Simulation summary

When the elementary step BH$_{3}$* → BH$_{2}$* + H* on Cl-covered Ir(111) with 7.8 preadsorbed Cl atoms per nm² (in-plane cell area 1.03 nm²) is calculated with optB88-vdW//rev-vdW-DF2 (remark: the same calculation in rev-vdW-DF2 missed its lab check on clean surfaces' barriers; the search may have missed a lower arrangement of the layer; the saddle is mainly another motion than the bond's breaking; the clean surface's value is doubtful; further bonds break past the saddle), the change in apparent activation energy relative to the clean surface, both measured from the gas phase is 0.96 eV.